When intermetallic Ti₆IrAu [Pm-3] is calculated with r2SCAN meta-GGA, the magnitude of the spin contribution to the titanium magnetic moment in the presence of SOC is 0.39 μ_B and the total spin mag. moment incl. SO coupling is 1.00 μB per formula unit.
We ran r2SCAN meta-GGA on the iron palladium antimonide Fe₄Pd₁₅Sb [P4/mmm] and found that its magnitude of the spin contribution to the iron magnetic moment in the presence of SOC is 3.58 μ_B.
When the iron copper antimonide FeCuSb [C2/m] is calculated with r2SCAN meta-GGA, the magnitude of the spin contribution to the iron magnetic moment in the presence of SOC is 2.69 μ_B.
When Tl2CdUBr8 [P2/m] is calculated with r2SCAN+U, the magnitude of the spin contribution to the uranium magnetic moment in the presence of SOC is 1.84 μ_B and the total spin mag. moment incl. SO coupling is 1.90 μB per formula unit.
We ran r2SCAN meta-GGA on intermetallic VPd₂Au₂ [I4/mmm] and found that its magnitude of the spin contribution to the vanadium magnetic moment in the presence of SOC is 1.68 μ_B.
We ran r2SCAN+rVV10 on the cesium platinum antimonide Cs₅PtSb₂ [R-3m] and found that its magnitude of the spin contribution to the platinum magnetic moment in the presence of SOC is 0.26 μ_B and its total spin mag. moment incl. SO coupling is 0.88 μB per formula unit.
When intermetallic TiTaMoMn [F-43m] is calculated with r2SCAN meta-GGA, the magnitude of the spin contribution to the molybdenum magnetic moment in the presence of SOC is 0.19 μ_B and the magnitude of the spin contribution to the manganese magnetic moment in the presence of SOC is 2.50 μ_B.
We ran r2SCAN meta-GGA on the thallium manganese vanadium sulfide Tl₃Mn₃VS₈ [R-3m] and found that its magnitude of the spin contribution to the manganese magnetic moment in the presence of SOC is 3.67 μ_B, its magnitude of the spin contribution to the vanadium magnetic moment in the presence of SOC is 1.68 μ_B and its total spin mag. moment incl. SO coupling is 12.97 μB per formula unit.
When YbCdTiSbO7 [Imma] is calculated with r2SCAN meta-GGA, the magnitude of the spin contribution to the ytterbium magnetic moment in the presence of SOC is 0.83 μ_B and the total spin mag. moment incl. SO coupling is 0.92 μB per formula unit.
We ran r2SCAN+U+rVV10 on the thallium iron chloride TlFeCl₅ [P-1] and found that its magnitude of the spin contribution to the iron magnetic moment in the presence of SOC is 3.87 μ_B.
We ran r2SCAN meta-GGA on intermetallic ScHfAl [P6₃/mmc] and found that its magnitude of the spin contribution to the hafnium magnetic moment in the presence of SOC is 0.27 μ_B.
We ran r2SCAN+U+rVV10 on the thallium manganese bromide Tl₃Mn₂Br₈ [C2/m] and found that its magnitude of the spin contribution to the manganese magnetic moment in the presence of SOC is 4.27 μ_B and its total spin mag. moment incl. SO coupling is 9.01 μB per formula unit.
We ran r2SCAN meta-GGA on intermetallic EuAu₃ [Cmcm] and found that its magnitude of the spin contribution to the europium magnetic moment in the presence of SOC is 6.70 μ_B.
When the strontium manganese iridium germanide Sr₂MnIr₄Ge₃ [P-4m2] is calculated with r2SCAN meta-GGA, the magnitude of the spin contribution to the manganese magnetic moment in the presence of SOC is 3.68 μ_B.
When the rubidium plutonium vanadium chloride RbPuVCl₆ [P-31c] is calculated with r2SCAN+U+rVV10, the magnitude of the spin contribution to the plutonium magnetic moment in the presence of SOC is 4.53 μ_B and the magnitude of the spin contribution to the vanadium magnetic moment in the presence of SOC is 2.49 μ_B.
We ran r2SCAN+rVV10 on the indium neptunium chloride InNpCl₅ [C2/c] and found that its magnitude of the spin contribution to the neptunium magnetic moment in the presence of SOC is 2.69 μ_B.
When the calcium iron gold phosphide CaFeAuP [P4/nmm] is calculated with r2SCAN meta-GGA, the magnitude of the spin contribution to the iron magnetic moment in the presence of SOC is 2.43 μ_B.
We ran r2SCAN+U on the potassium cadmium plutonium bromide KCdPuBr₆ [P-31c] and found that its magnitude of the spin contribution to the plutonium magnetic moment in the presence of SOC is 4.65 μ_B and its total spin mag. moment incl. SO coupling is 4.86 μB per formula unit.
We ran r2SCAN meta-GGA on intermetallic Ni₂Rh₅Ir₂ [P-1] and found that its magnitude of the spin contribution to the nickel magnetic moment in the presence of SOC is 0.65 μ_B, its magnitude of the spin contribution to the rhodium magnetic moment in the presence of SOC is 0.23 μ_B and its total spin mag. moment incl. SO coupling is 2.53 μB per formula unit.
When Cu3(SeO3)2I2 [C2/m] is calculated with r2SCAN+rVV10, the magnitude of the spin contribution to the copper magnetic moment in the presence of SOC is 0.55 μ_B.
We ran r2SCAN+U on RbTl2VF6 [P21/c] and found that its magnitude of the spin contribution to the vanadium magnetic moment in the presence of SOC is 1.53 μ_B and its total spin mag. moment incl. SO coupling is 2.00 μB per formula unit.
When the potassium barium plutonium oxide K₃Ba₂PuO₆ [C2/m] is calculated with r2SCAN+U, the magnitude of the spin contribution to the plutonium magnetic moment in the presence of SOC is 2.64 μ_B and the total spin mag. moment incl. SO coupling is 2.84 μB per formula unit.
When the palladium niobium iodide PdNbI₆ [C2/m] is calculated with r2SCAN+rVV10, the magnitude of the spin contribution to the niobium magnetic moment in the presence of SOC is 0.79 μ_B.
We ran r2SCAN meta-GGA on intermetallic ZrNi₄Au [F-43m] and found that its magnitude of the spin contribution to the nickel magnetic moment in the presence of SOC is 0.26 μ_B and its total spin mag. moment incl. SO coupling is 0.79 μB per formula unit.